H:Si$_{0.5}$Ge$_{0.5}$(100)-2×1 (two H per dimer, one on each atom), reaction Si-H* + BCl3 → Si-BCl2* + HCl (ligand exchange on a hydrogen-ended surface), in-plane supercell area 1.22 nm² / transition-state theory on HSE06-D3(BJ)//r2SCAN+rVV10 (remark: not checked against measurements; one random arrangement of the alloy) / log10 r (r in s⁻¹ per free site), from the gas phase at 1 Torr and 100 °C: -12.5 / log10 r (r in s⁻¹ per free site), from the gas phase at 1 Torr and 200 °C: -9.4 / log10 r (r in s⁻¹ per free site), from the gas phase at 1 Torr and 300 °C: -7.4 / log10 r (r in s⁻¹ per free site), from the gas phase at 1 Torr and 400 °C: -5.9 / log10 of the surface reaction rate constant in s⁻¹, starting from the adsorbed state, at 100 °C: -6.4 / log10 of the surface reaction rate constant in s⁻¹, starting from the adsorbed state, at 200 °C: -2.4
α-cristobalite SiO2(101) with 4.9 single silanols per nm², etch step (*O)3SiCl + HCl(g) → (*O)2SiCl2 + *OH (HCl breaking the Si-O back bond), 1.63 nm² cell / transition-state theory on rev-vdW-DF2//r2SCAN+rVV10 (remark: r2SCAN+rVV10 missed its lab check on barriers) / log₁₀ of the barrier-crossing rate (s⁻¹ per free site) from the gas phase at 25 °C and 1 Torr: -21.6 / log₁₀ of the barrier-crossing rate (s⁻¹ per free site) from the gas phase at 250 °C and 1 Torr: -11.5 / log₁₀ of the barrier-crossing rate (s⁻¹ per free site) from the gas phase at 600 °C and 1 Torr: -6.0 / log10 k (k in s⁻¹, reaction from the adsorbed state, 25 °C): -16.6 / log10 k (k in s⁻¹, reaction from the adsorbed state, 250 °C): -4.4 / log10 k (k in s⁻¹, reaction from the adsorbed state, 600 °C): 2.1